Calculated properties

| Compound | Space group | Case | Method | Remark | Result |
|---|---|---|---|---|---|
| PbGeB2O6 | R-3 | - | DFT-r2SCAN | - | electronic permittivity 3.77; lowest optical vibration at Γ 88 cm⁻¹; highest vibration at Γ, with the longitudinal shift 1377 cm⁻¹ |
| LaP2 | P21/c | (010) facet | r2SCAN+rVV10 | - | surface energy 0.96 J/m² |
| HfZn2S4 | P-3m1 | (0001) facet | r2SCAN+rVV10 | - | surface energy 0.14 J/m² |
| RbBr2F | P4/mmm | - | DD-r2SCANH with spin-orbit coupling | - | calculated band gap 4.09 eV |
| Sb in the Rh matrix at +0.5 GPa and a temperature of 350 °C | - | - | Our DFT code (LDA) | positive pressure is hydrostatic tension | solute-vacancy binding energy 0.396 eV; exchange barrier 0.882 eV; solute's relaxation volume 5.41 Å³; log10 of the solute's D in cm²/s -28.92 |
| AuBa | Pnma | - | DFT-PBE | - | density 8.12 g/cm³; cohesive energy 3.21 eV/atom; states at Fermi level 0.65 per eV per atom |
| ordered BeTe0.5Se0.5 | R3m | - | DFT-HSE06 | - | calculated band gap 2.49 eV |
| Cs2ZnC2O6 | I-42d | - | r2SCAN+U, scaled to measurement | - | energy of Mn²⁺'s emission from r2SCAN+U 2.25 eV |
| 5 micron film of 2H-BP with a doping level of 1e17/cm³ | - | - | VASP (PBE) | - | breakdown voltage 57.9 V; peak field at breakdown 1.53 MV/cm; field at which electrons ionise 10⁴ times per cm 1.13 MV/cm; electrons' drift velocity at breakdown 1.00 10⁷ cm/s |
| Nb3KO3 | Pm-3m | - | DFT-r2SCAN | - | calculated band gap 0.00 eV |
| Al13Ti5Hf2 | Pmmm | - | DFT-r2SCAN | - | net moment 0.00 μB per atom |
| Al2MgSe4 | R-3m | - | DFT-r2SCAN | - | density 3.79 g/cm³; energy above competing phases 29 meV/atom; cohesive energy 3.85 eV/atom |